Simulation summary

At the DFT (LDA) level, Ca2PdCuP2 in P-6m2 (remark: doubtful) shows an average DOS within approximately ±0.4 eV of the Fermi level of 0.284 states/eV per atom. At the DFT (LDA) level, a La atom occupying a Ti lattice site in rock-salt titanium carbide in #225 (on 1 of 16 sublattice sites) shows an average DOS within approximately ±0.4 eV of the Fermi level of 0.206 states/eV per atom. According to hybrid DFT (HSE06), a neutral Ti vacancy (8-fold site) in Ti5Pt3 in P63/mcm (32-atom cell) has an average DOS within approximately ±0.4 eV of the Fermi level of 0.580 states/eV per atom. At the SOGGA level, hexagonal Bi₃Ga₃Sc₁₀ in #189 shows an average DOS within approximately ±0.4 eV of the Fermi level of 0.818 states/eV per atom. At the TM level, 2H-niobium disulfide shows an average DOS within approximately ±0.4 eV of the Fermi level of 0.708 states/eV per atom. According to DFT (PBEsol), neutral antisite Mg on the Ca sublattice in tetragonal Au₂CaMg in #123 (calculated in a cell of 32 atoms) has an average DOS within approximately ±0.4 eV of the Fermi level of 0.381 states/eV per atom. According to optB88-vdW, monoclinic Co₃NiP₄ in #6 has an average DOS within approximately ±0.4 eV of the Fermi level of 0.553 states/eV per atom. At the BEEF-vdW level, tetragonal CMn₂Sc₂Si₂ in #139 shows an average DOS within approximately ±0.4 eV of the Fermi level of 0.798 states/eV per atom, a spin polarization near the Fermi level of -1.31 % and a largest on-site spin moment of 0.705 Bohr magnetons.